Computed values

With DFT-PBEsol, we obtain for the (100) face of ordered Si1.5Ge0.5C [Imm2] (film thickness 9.4 Å) a surface energy per unit area of 1.55 J/m^2.

Calculations on the (11-20) face of Zn2BeS3 [P3m1] (film thickness 7.3 Å) with PET-MAD-S 1.6 (machine-learned potential) yield a surface energy per unit area of 0.49 J/m^2.

Calculations on the (110) surface of zinc-blende GaSb [F-43m] (6.6 Å film) with r2SCAN+D4 yield a surface energy per unit area of 0.69 J/m^2.

With MACE-MPA-0 (machine-learned potential), we obtain for the (101) face of C16 NiZr2 [I4/mcm] (film thickness 8.2 Å) a surface energy per unit area of 1.72 J/m^2.